{"compound": "Cs2CuNbSe4", "space_group": "Fddd, No. 70", "method": "r2SCAN+rVV10", "density [g/cm³]": 4.65, "energy above competing phases [meV/atom]": -16, "cohesive energy [eV/atom]": 4.07}
{"compound": "Sb2O(SO4)2", "space_group": "P4_12_12, No. 92", "method": "r2SCAN+rVV10", "density [g/cm³]": 4.11, "energy above competing phases [meV/atom]": -4, "cohesive energy [eV/atom]": 4.33}
{"compound": "MoRhP", "space_group": "Pnma, No. 62", "method": "DFT (r2SCAN)", "density [g/cm³]": 9.39, "energy above competing phases [meV/atom]": 16, "cohesive energy [eV/atom]": 5.46, "states at Fermi level [per eV per atom]": 0.34}
{"compound": "HfNb2C2", "space_group": "R3m, No. 160", "method": "DFT (r2SCAN)", "density [g/cm³]": 9.52, "energy above competing phases [meV/atom]": 56, "cohesive energy [eV/atom]": 7.63, "states at Fermi level [per eV per atom]": 0.37}
{"compound": "CdNb2O6", "space_group": "Pbcn", "method": "r2SCAN+rVV10", "density [g/cm³]": 5.90, "energy above competing phases [meV/atom]": -46, "cohesive energy [eV/atom]": 6.20, "experiment": "density 5.93 g/cm³ (single crystal, 290 K)"}
{"compound": "Cu2B2SeS3", "space_group": "C2, No. 5", "method": "DFT (r2SCAN)", "density [g/cm³]": 4.57, "energy above competing phases [meV/atom]": 21, "cohesive energy [eV/atom]": 4.32}
{"compound": "β-HfNBr", "method": "r2SCAN+rVV10", "density [g/cm³]": 8.23, "energy above competing phases [meV/atom]": -155, "cohesive energy [eV/atom]": 6.29}
{"compound": "Ba2MnO4", "space_group": "I4/mmm, No. 139", "method": "r2SCAN+U", "density [g/cm³]": 6.38, "energy above competing phases [meV/atom]": 27}
{"compound": "SrCoN", "space_group": "P4_2/mmc, No. 131", "method": "DFT (r2SCAN)", "density [g/cm³]": 5.26, "energy above competing phases [meV/atom]": 10, "cohesive energy [eV/atom]": 4.35, "states at Fermi level [per eV per atom]": 0.06}
{"compound": "ThOs2SiC", "space_group": "Cmcm, No. 63", "method": "r2SCAN+rVV10", "density [g/cm³]": 13.69, "energy above competing phases [meV/atom]": -47, "cohesive energy [eV/atom]": 7.79, "states at Fermi level [per eV per atom]": 0.34}
{"compound": "Pb7CuSn24Te32", "space_group": "Cm, No. 8", "method": "HSEsol", "density [g/cm³]": 6.90, "energy above competing phases [meV/atom]": 14}
{"compound": "spinel CoGa2O4", "method": "DFT (r2SCAN)", "density [g/cm³]": 6.01, "energy above competing phases [meV/atom]": -9, "cohesive energy [eV/atom]": 4.95}
{"compound": "CdZn3Te4", "space_group": "P-4m2, No. 115", "method": "r2SCAN+rVV10", "density [g/cm³]": 5.74, "energy above competing phases [meV/atom]": 9, "cohesive energy [eV/atom]": 2.57}
{"compound": "W2O3I4", "space_group": "C2/m, No. 12", "method": "r2SCAN+D4", "density [g/cm³]": 6.55, "energy above competing phases [meV/atom]": 11, "states at Fermi level [per eV per atom]": 0.29}
{"compound": "BaIn2Se4", "space_group": "Fddd, No. 70", "method": "r2SCAN+rVV10", "density [g/cm³]": 5.19, "energy above competing phases [meV/atom]": -35, "cohesive energy [eV/atom]": 3.87}
{"compound": "Cd2Ge2SbP3", "space_group": "C2, No. 5", "method": "r2SCAN+rVV10", "density [g/cm³]": 5.02, "energy above competing phases [meV/atom]": 44, "cohesive energy [eV/atom]": 3.11}
{"compound": "1T-HfS2", "method": "r2SCAN+rVV10", "density [g/cm³]": 6.00, "energy above competing phases [meV/atom]": -87, "cohesive energy [eV/atom]": 6.09, "experiment": "density 6.03 g/cm³ (hexagonal, theoretical density)"}
{"compound": "Ba6SrZr(BO3)6", "space_group": "R-3, No. 148", "method": "DFT (r2SCAN)", "density [g/cm³]": 4.81, "energy above competing phases [meV/atom]": -7, "cohesive energy [eV/atom]": 6.48}
{"compound": "La2AgP2O", "space_group": "C2/m", "method": "DFT (r2SCAN)", "density [g/cm³]": 6.06, "energy above competing phases [meV/atom]": 4, "cohesive energy [eV/atom]": 5.27}
{"compound": "NbPt3", "space_group": "Pmmn", "method": "DFT (r2SCAN)", "density [g/cm³]": 18.00, "energy above competing phases [meV/atom]": -77, "cohesive energy [eV/atom]": 6.59, "states at Fermi level [per eV per atom]": 0.56}
{"compound": "Ba6Bi13Se26", "space_group": "Pm", "method": "r2SCAN+rVV10", "density [g/cm³]": 6.83, "energy above competing phases [meV/atom]": 27, "cohesive energy [eV/atom]": 3.56, "states at Fermi level [per eV per atom]": 0.31}
{"compound": "Ag3ScCl6", "space_group": "R-3, No. 148", "method": "r2SCAN+rVV10", "density [g/cm³]": 4.22, "cohesive energy [eV/atom]": 3.55}
{"compound": "Ba2TiO4", "space_group": "I4/mmm", "method": "r2SCAN+rVV10", "density [g/cm³]": 6.06, "energy above competing phases [meV/atom]": -10, "cohesive energy [eV/atom]": 6.30, "experiment": "Ba2TiO4 (P21/c): density 5.3 g/cm³ (pycnometric)"}
{"compound": "MgAl2O4 spinel", "method": "DFT (r2SCAN)", "density [g/cm³]": 3.58, "energy above competing phases [meV/atom]": -41, "cohesive energy [eV/atom]": 6.15, "experiment": "density 3.6 g/cm³, cohesive energy 6.101 eV per atom"}
{"compound": "Sc4ZrO", "space_group": "C2/m, No. 12", "method": "r2SCAN+rVV10", "density [g/cm³]": 4.04, "energy above competing phases [meV/atom]": 74, "cohesive energy [eV/atom]": 5.31, "states at Fermi level [per eV per atom]": 1.05}
{"compound": "Pd2Si", "space_group": "P-62m", "method": "DFT (r2SCAN)", "density [g/cm³]": 9.44, "energy above competing phases [meV/atom]": -102, "cohesive energy [eV/atom]": 4.97, "states at Fermi level [per eV per atom]": 0.19, "experiment": "density 9.6 g/cm³"}
{"compound": "K3MoCl6", "space_group": "P2_1/c, No. 14", "method": "r2SCAN+U+rVV10", "density [g/cm³]": 2.62, "energy above competing phases [meV/atom]": -41}
{"compound": "La3CuSiSe7", "space_group": "P6_3, No. 173", "method": "DFT (r2SCAN)", "density [g/cm³]": 5.72, "energy above competing phases [meV/atom]": -58, "cohesive energy [eV/atom]": 4.87, "experiment": "density 5.836 g/cm³ (hexagonal, calculated from X-ray cell)"}
{"compound": "Sr3Nb2O7", "space_group": "I4/mmm, No. 139", "method": "DFT (r2SCAN)", "density [g/cm³]": 5.55, "energy above competing phases [meV/atom]": 12, "cohesive energy [eV/atom]": 6.23, "states at Fermi level [per eV per atom]": 0.21}
{"compound": "MgTi16Fe15", "space_group": "Fm-3m, No. 225", "method": "DFT (r2SCAN)", "density [g/cm³]": 6.53, "energy above competing phases [meV/atom]": 44, "cohesive energy [eV/atom]": 4.75, "states at Fermi level [per eV per atom]": 0.21}
{"compound": "HfMnAs", "space_group": "Pnma", "method": "DFT (r2SCAN)", "density [g/cm³]": 10.71, "energy above competing phases [meV/atom]": 5, "cohesive energy [eV/atom]": 4.92, "states at Fermi level [per eV per atom]": 0.56}
{"compound": "Ba4MgTa10O30", "space_group": "Imm2, No. 44", "method": "hybrid DFT (HSE06)", "density [g/cm³]": 7.88, "energy above competing phases [meV/atom]": 23}